DFT results

With rev-vdW-DF2 on r²SCAN+rVV10 geometries, we obtain for the reaction Hf-O + HF → Hf-F + H-O of one molecule with one Hf-O bond in amorphous HfAl2O5 (at one 2.12 Å bond picked for a low transition state, with the attacked Hf bonded to 6 O, and the leaving O to 2 Al and 1 Hf at angles of 100° and 106° to the bond) (remark: the same calculation in r2SCAN+rVV10 missed its lab check on reaction energies; a learned potential made the glass; the search is unsure in glasses with a metal; the molecule falls apart with no barrier; the attacked bond doesn't fully break) a product-state energy with the free molecule plus empty glass as the zero of energy (negative = more stable) of -0.40 eV. With r2SCAN, we obtain for a free-standing 0.95 nm diameter [001] nanowire of TiAl (space group P4/mmm) (indices of the four-atom cell, 18 atoms per repeat, as Al9Ti9, 300 K, current along the wire) (remark: not checked against measurements; magnetic here, unlike the bulk, perhaps spuriously; a lower magnetic state may have been missed) a ballistic conductance of 2.76 G₀, a ballistic Landauer conductance per cross-sectional area G/A of 0.301 ×10¹⁵ S/m², a conductance per unit cross section relative to bulk in the ballistic limit of 0.423, a ratio of electrical conductivity to that of the bulk for a common constant relaxation time of 0.247 and a majority-spin fraction of the ballistic conductance of 37 %. Calculations on the gas-phase reaction SiHMe(OEt)2 → Si(OEt)2 + CH4 with CCSD(T)//PBE0-D3(BJ) yield a reaction enthalpy change, ΔH_rxn (298 K) of 129.0 kJ mol⁻¹. With HSE06+rVV10 on r²SCAN+rVV10 geometries, we obtain for one In atom on free-standing monolayer 1H-WSe2 with a vacancy of one W and three of its Se neighbours (cut from the upper face) (remark: not checked against measurements; leaving the opening costs more) a penetration barrier from above, relative to the landing site of 0.39 eV, a ΔE‡ for upward passage through the sheet, relative to the landing site on the lower face of 0.29 eV and an out-of-plane migration barrier through the layer, starting at the deepest site of 0.57 eV. Calculations on a surface Ru atom (bonded to 9 Ru, and to Ga of the adsorbate; level with the adsorbate-free surface's top heavy atom; one of 3 alike) beside reacted GaCl3 (split into ClGa (on Ru) and 2 × Cl (on Ru)) on uncovered (0001) face of ruthenium (0.99 nm⁻² coverage) with r²SCAN on r²SCAN+rVV10 geometries (remark: other products may be lower) yield a Bader effective charge of ruthenium in the ground state of -0.15 e, a Ru Bader charge (core-hole state, incl. hole charge) of -0.42 e and a peak-to-peak variation of the initial-state ruthenium 3d5/2 shift among like atoms of 0.07 eV. With r²SCAN+rVV10, we obtain for the reaction Si-H* + Mo(NMe2)4 → Si-NMe2* + MoH(NMe2)3 (Mo(NMe2)4 = tetrakis(dimethylamido)molybdenum) on Si(100)-(2×1), with one H on each dimer atom (1.18 nm² cell) (remark: not checked against measurements) an energy of the separated products relative to the separated reactants of 0.37 eV. With rev-vdW-DF2, we obtain for Pt in place of one Rh atom 4.3 Å below the Rh(111) surface a perpendicular height of platinum measured from the outermost atoms of the clean surface of -4.34 Å, a displacement Δr of Pt from its nominal lattice site of 0.00 Å, a shortest d(Pt–Rh) of 2.70 Å, a q_Bader(Pt) of -0.27 e and a largest atomic displacement in the host lattice of 0.03 Å. Calculations on a shorted capacitor of polar (Pca21) Hf0.5Zr0.5O2 (001) between Mo(110) electrodes (8 cation planes thick, ordered alloy, bcc Mo strained to fit the film, abrupt single-domain model, polarization counted from cubic fluorite, with 1/2 F added for each outermost cation at its top interface, polarized away from the top interface, planes counted from the interface that the polarization points away from) with r²SCAN+rVV10 (remark: not checked against measurements) yield a plane-resolved DOS at E = EF in cation plane no. 1 of 0.058 per eV per cation, a plane-resolved DOS at E = EF in cation plane no. 2 of 0.0030 per eV per cation, a plane-resolved DOS at E = EF in cation plane no. 3 of 0.00019 per eV per cation, a plane-resolved DOS at E = EF in cation plane no. 4 of 1.8e-05 per eV per cation, a plane-resolved DOS at E = EF in cation plane no. 5 of 4.2e-05 per eV per cation and a plane-resolved DOS at E = EF in cation plane no. 6 of 0.00068 per eV per cation. Calculations on a Zn atom (bonded to 5 O; to 4 O without the defect; 3.99 Å from the defect) at interstitial H (charge -1; as H on metal; nearest metals Zn at 1.6 Å, In at 1.8 Å, Zn at 3.0 Å, Ga at 3.2 Å and In at 3.3 Å) in InGaZnO₄ quenched into the amorphous state at 270 K ps⁻¹ with HSE06 on r²SCAN geometries (remark: such values missed their lab check; a learned potential made the glass; usually not the lowest form at this charge; includes a lasting rearrangement of the glass) yield an electric quadrupole interaction constant C_Q(⁶⁷Zn) of 19.5 MHz. Calculations on the gas-phase ion-pair formation e⁻ + MoBr2(CO)3 → MoBr(CO)3⁺ + Br⁻ + e⁻ with PBE0-D3(BJ)//ωB97X-D3(BJ) (remark: not checked against measurements; a ground state's spin is unsure) yield a thermodynamic energy threshold E_thr at 0 K of 7.68 eV. Calculations on Ge_i in amorphous Ta₄N₅ (geometry-optimized from the largest cavities, site average) with r2SCAN (remark: a learned potential made the glass) yield a q_Bader(Ge) at the energy minimum of -0.21 e, a Bader volume of Ge at its equilibrium site of 18.3 Å3, a m_Ge at the local minimum of 0.0 μB and a first-neighbour distance of the Ge atom at its local energy minimum of 2.16 Å. Calculations on the etch step (*O)2SiF2 + NH3(g) → (*O)SiF2(NH2) + *OH (NH3 breaking the Si-O back bond) on OH-terminated α-quartz SiO₂(0001) (geminal silanols, 9.7 OH/nm²) (1.44 nm² slab model) with transition-state theory on r²SCAN+rVV10 (remark: this method missed its lab check on barriers; a higher saddle may lie on the way) yield a log10 of the rate of passage through the TS in s⁻¹ per free site from the gas-phase reactant at 1 Torr and 250 °C of -8.0, a log10 of the rate of passage through the TS in s⁻¹ per free site from the gas-phase reactant at 1 Torr and 600 °C of -4.2, a log10 of the rate constant in s⁻¹ for reaction from the adsorbed state at 25 °C of -17.2, a log10 of the rate constant in s⁻¹ for reaction from the adsorbed state at 250 °C of -5.2 and a log10 of the rate constant in s⁻¹ for reaction from the adsorbed state at 600 °C of 1.2. Calculations on an In atom (bonded to 5 O; 2.68 Å from the defect) at an O vacancy (charge +2; the missing O was bonded to 2 In, 1 Ga and 1 Zn; nearest metals Zn at 1.8 Å, Ga at 2.5 Å, In at 2.6 Å, In at 2.7 Å and Zn at 3.5 Å) in amorphous In-Ga-Zn-O (In:Ga:Zn = 4:2:3) with HSE06 on r²SCAN geometries (remark: such values missed their lab check, which had only other elements; a learned potential made the glass; the structure isn't a minimum in HSE06) yield a quadrupole coupling constant C_Q of ¹¹⁵In of 358 MHz. With rev-vdW-DF2, we obtain for Al(CH₃)F₂(ads) on Mo(110) (remark: some starts fell apart, so it may be short-lived) a minimum bond length from adsorbed-species aluminum to surface molybdenum of 2.80 Å, a minimum bond length from adsorbed-species fluorine to surface molybdenum of 2.22 Å, an Al–C bond length in the adsorbate of 1.95 Å, a C–H bond length in the adsorbate of 1.10 Å and an Al–F bond length in the adsorbate of 1.79 Å. With ωB97X-D3(BJ), we obtain for gaseous PdH(acac) (name: (acetylacetonato)hydridopalladium) a zero point energy (ZPE) of 3.315 eV. Calculations on the gas-phase ion-pair formation e⁻ + Zr(vinyl)(OMe)3 → Zr(OMe)3⁺ + C2H3⁻ + e⁻ with B2GP-PLYP-D3(BJ)//ωB97X-D3(BJ) (remark: not checked against measurements) yield a thermodynamic energy threshold E_thr at 0 K of 8.69 eV. With PBEsol, we obtain for the band of the antisymmetric C-H stretch of CH3 bonded to N (mixed with the C-H stretch of CH3 bonded to N; the lower in wavenumber of 2 such; 5 modes per cell) at the reacting site after the step N-H* + Hf(NMe2)4 → N-Hf(NMe2)3* + HNMe2 on AlN(101̄0) surface with each top-layer Al capped by one NH₂ and each top-layer N by one H (A_cell = 0.9 nm²) (remark: not checked against measurements; the product may have lower forms) an infrared intensity per cell for polarization perpendicular to the surface of 84 km/mol. Calculations on Sc substituting for Si at the (0001) single Shockley-type stacking fault, (4,2) in Zhdanov notation, in SiC (space group P6₃mc, #186) (6H polytype, Zhdanov notation read towards the Si face, charge state -1) with PBEsol on r²SCAN geometries (remark: not checked against measurements) yield a dopant segregation energy at the site closest to the fault plane, taken from the side of the polar fault with the lower dopant energy, negative values meaning segregation is favored of 0.129 eV and a dopant segregation energy at the most favorable site near the fault, taken from the side of the polar fault with the lower dopant energy, negative values meaning segregation is favored of -0.064 eV. Calculations on Hf₀.₅Zr₀.₅O₂ in the centrosymmetric orthorhombic Pbcn structure with niobium substituting for 6.25% of the cations and nitrogen for 3.12% of the anions (zero stress, one Hf₁₅Zr₁₅Nb₂O₆₂N₂ special quasirandom structure (SQS)) with HSE06 on r²SCAN+rVV10 geometries (remark: not checked against measurements) yield a calculated Eg (counting any defect levels) of 4.84 eV. Calculations on Al₃Ni₂La (space group Cmcm, #63) (crystal structure from r²SCAN, lattice constants ordered c < b < a) with HSE06 yield a ballistic-limit conductance per cross-sectional area, current crossing the (001) plane of 0.349 ×10¹⁵ S/m², a ballistic-limit conductance per cross-sectional area, current crossing the (100) plane of 0.425 ×10¹⁵ S/m², a ballistic-limit conductance per cross-sectional area, current crossing the (010) plane of 0.379 ×10¹⁵ S/m², a ballistic-limit conductance per cross-sectional area, current crossing the (110) plane of 0.403 ×10¹⁵ S/m², a ballistic-limit conductance per cross-sectional area, current crossing the (101) plane of 0.360 ×10¹⁵ S/m² and a ballistic-limit conductance per cross-sectional area, current crossing the (011) plane of 0.340 ×10¹⁵ S/m². With r²SCAN+rVV10, we obtain for a freestanding Hf₀.₅Zr₀.₅O₂ membrane with (101) faces and 8 cation layers, derived from the polar oIII polymorph (Pca2_1) (polar axis: c, cation order: alternating Hf/Zr planes, biaxial strain: +3%, adsorbates: none) (remark: not checked against measurements) an E_bulk(parent crystal, same strain) − E_bulk(monoclinic P21/c, unstrained) of 102.6 meV per cation. Calculations on the gas-phase reaction Ti(NH2)3(NMe2) → Ti(NH2)3 + NMe2 with a collision-limit estimate on CCSD(T)//PBE0-D3(BJ) (remark: not checked against measurements) yield a log10 of the upper limit to the high-pressure-limit rate constant (s⁻¹) at 200 °C of -17.0, a log10 of the upper limit to the high-pressure-limit rate constant (s⁻¹) at 300 °C of -10.7 and a log10 of the upper limit to the high-pressure-limit rate constant (s⁻¹) at 400 °C of -6.3. With harmonic transition-state theory on optB88-vdW//rev-vdW-DF2, we obtain for the reaction Ta(CH3)Cl2* → TaCl2* + CH3* on Si-terminated TaSi2(10-12) (remark: the same calculation in rev-vdW-DF2 missed its lab check on barriers) a 300 °C reverse rate constant per site at unit coverages, log10(k/s⁻¹) of 4.7. Calculations on ZrO₂ in the tetragonal P42/nmc structure with Y replacing 6.25% of the cations, charge-balanced by vacancies on 1.56% of the O sites (epitaxial constraint: polar phase (111), biaxial strain -1%, orientation of lowest energy for this phase, 1 SQS, Zr₃₀Y₂O₆₃) with PBEsol (remark: not checked against measurements) yield a minimum pseudocubic lattice parameter of 5.068 Å, a second-longest pseudocubic lattice parameter of 5.079 Å and a longest pseudocubic axis of 5.166 Å. Calculations on the gas-phase dissociation WCp2H⁺ → WCp2⁺ + H with ωB97M-V//ωB97X-D3(BJ) (remark: not checked against measurements) yield a ΔE_diss(0 K) of 2.86 eV. Calculations on a vacuum-separated HfO₂ (010) slab containing 5 cation planes and constructed from the nonpolar orthorhombic structure (space group Pbcn) (indices based on a 4.9 × 5.7 × 5.2 Å unit cell, bare surfaces) with r²SCAN+rVV10 (remark: not checked against measurements; the k-mesh can miss a band edge) yield a depth of the bulk conduction band minimum below the mean vacuum level of the two faces of 2.45 eV. With ωB97M-V//ωB97X-D3(BJ), we obtain for the gas-phase dissociation Ti(NMe2)⁻ → Ti⁻ + NMe2 (remark: not checked against measurements) a ΔE_diss(0 K) of 3.40 eV. With LDA, we obtain for a rutile cell of 12 TiO₂ formula units with 2 Ti replaced with In and 1 O atom removed (lowest arrangement found, stress-free, space group Pm, the ideal rutile cell's axes a ≤ b, single domain at 0 K and fixed strain) (remark: the same calculation in r2SCAN+rVV10 missed its lab check; the rutile cell can't hold a distortion that may lower it; the cell is polar, so this may be a frozen ferroelectric's response; undoped rutile TiO2 comes out much too soft) a static relative permittivity εr (lowest principal value) of 27.7, an intermediate principal value of the static permittivity tensor of 66.2 and a largest principal static dielectric constant of 106. With r²SCAN+rVV10, we obtain for the reaction SiCl2(g) → SiCl2* (addition to dangling bonds; the Si atom bridges the two sites) at neighbouring atoms of two dimers in one row (bare Ge and bare Ge) on 2×1-reconstructed clean Ge(001) (lateral cell area of 2.56 nm²) a r(Si-Ge) of the shorter of the two newly formed bonds in the final state of 2.46 Å and a bond length d_Si–Ge in the reaction product (longer of two new bonds) of 2.47 Å. Calculations on InMe2(OiPr) adsorbed on bare Cu(111) (molecularly adsorbed at 0.67 per nm²) with r²SCAN+rVV10 (remark: this method missed its lab check; counts from the monomer, though the vapour can be largely dimers; at best metastable, as a reacted form is lower in r2SCAN+rVV10) yield an adsorption energy E_ads (negative = exothermic) of -2.23 eV. With r2SCAN, we obtain for the monoclinic β polymorph of Ga₂O₃ (C2/m) with Ga-site Sc doping (site fraction 8.33%, dopant density 3.2×10²¹/cm³) (periodic array of neutral dopants, site beside 6 O, at the undoped r2SCAN lattice, site symmetry m) (remark: not checked against measurements) a mean NN distance dNN of Sc of 2.087 Å, a minimum nearest-neighbor bond length d_min of Sc of 2.021 Å, a longest Sc nearest-neighbor bond length of 2.163 Å, a shift of Sc away from its nominal lattice site of 0.06 Å and an average distance from the original host atom to its nearest neighbors before substitution of 1.998 Å. With ωB97M-V//ωB97X-D3(BJ), we obtain for gas-phase negative ion formation via e⁻ + SeF₆ → SeF₅⁻ + F (remark: not checked against measurements; unsure, as CCSD(T) disagrees) a thermodynamic energy threshold E_thr at 0 K of -1.58 eV.